Computed values

1. W2MoN3 in C2: r2SCAN unit-cell parameter a 8.567 angstrom, lattice constant b 4.946 angstrom, cell parameter along the c axis 6.425 angstrom
2. orthorhombic LaTaO4: DD-r²SCANH computed bandgap energy 5.59 eV
3. tetragonal RuCo2GeSi2 in P4mm: HSE06 computed bandgap energy 0.00 eV
4. monoclinic Sr2In2O5 in C2/m: r²SCAN+rVV10 electron effective mass m* 0.29 mₑ
5. orthorhombic Ca2SnO4(100) surface in Pbam, film 8.6 angstroms in thickness: PBEsol γ_surf 1.62 J/m²
6. cubic NbGe(001) surface in P213, film 7.6 angstroms in thickness: r2SCAN γ_surf 1.78 J/m²
7. MgHg2Se3 in Cm: PBEsol bulk modulus K 50 GPa
8. cubic MgZrCo2(110) surface in Fm-3m, film 8.6 angstroms in thickness: LDA work function 4.31 eV
9. monoclinic Sc6SeS5(010) surface in C2/m, film 5.5 angstroms in thickness: PBEsol work function 2.94 eV
10. orthorhombic CoB(110) surface in Pnma, film 5.2 angstroms in thickness: PBEsol mean nearest-neighbour distance 1.892 angstrom, geometric slab thickness excluding atomic radii 4.449 angstrom, shortest nearest-neighbor distance 1.782 angstrom
11. monoclinic Sn5S6 in C2/m: r²SCAN+rVV10 enthalpy of formation -0.51 eV per atom
12. tetragonal MoIr3Al2 in P4/mmm: MACE-MPA-0 (machine-learned potential) Hill-averaged shear modulus GH 147.9 GPa, E_Hill 380.1 GPa, C11 568.1 GPa, C12 159.6 GPa, C13 220.8 GPa, C33 357.2 GPa
13. monoclinic TiTaNb3 in C2/m: MACE-MPA-0 (machine-learned potential) cell volume per atom 18.1 Å^3/atom
14. monoclinic Li4Ca2MgSi2N6 in C2/m, substitutional arsenic on the nitrogen site (7-fold site), 16.7% As doping: PBEsol computed widest band gap in the vicinity of the Fermi level 2.322 eV, computed E_gap (HOMO-LUMO) 2.322 eV
15. rutile SnO2 in P42/mnm, substitutional palladium on the tin site, 6.25% Pd doping: HSE06 unit-cell parameter a 4.740 angstrom, cell parameter along the c axis 3.182 angstrom, ⟨dNN⟩ (dopant site, 6-fold coordination) 1.998 angstrom, change in cell volume per atom -0.816 %
16. ZrSeTe, neutral Te vacancy in a sheet, 36-atom cell, from the pure elements: SOGGA (remark: doubtful: it includes the strain energy of another functional's geometry) E_f 1.85 eV
17. orthorhombic RbSr2BiO5(100) surface in Immm, film 8.5 angstroms in thickness: MS-PBEl (remark: doubtful: it includes the strain energy of another functional's geometry) γ_surf 0.55 J/m²
18. tetragonal BaZn2InSn(100) surface in P4/nmm, film 7.0 angstroms in thickness: r²SCAN+SOC γ_surf 0.76 J/m²
19. rhombohedral MgBiO3 in R-3: PBEsol C13 77.74 GPa, C33 194.6 GPa, C44 64.76 GPa, Voigt-Reuss-Hill Poisson ratio ν_VRH 0.274, polycrystalline P-wave velocity 5.550 km s⁻¹, isotropic aggregate VS 3.095 km s⁻¹
20. SrMgCu2Ga2 in P-3m1, (11-20) surface, 6.4 Å film: r2SCAN work function 3.82 eV
21. orthorhombic BaCoGa4 in Pmma, substitutional gold on the cobalt site, 1 in every 4 substituted: r2SCAN electronic DOS in a window of about ±0.4 eV centered on the Fermi energy 0.376 states/eV per atom
22. YScCS in P63mc, (11-20) surface, 7.1 Å film: HSE06 EA 2.36 eV
23. monoclinic ordered NaAlS0.5Se1.5 in C2, substitutional tin on the aluminum site, 1 in every 8 substituted: SCAN+rVV10 net spin magnetisation per cell 1 μ_B, largest local spin magnetic moment μ_spin 0.211 μ_B
24. CsMgI3 in P63/mmc, Te substituting for I, 1 in 18: r2SCAN computed widest band gap in the vicinity of the Fermi level 2.619 eV, computed E_gap (HOMO-LUMO) 0.827 eV; vs lab value: undoped CsMgI3 (CsNiCl3 type, P63/mmc): band gap = 4.8 eV (approximate value)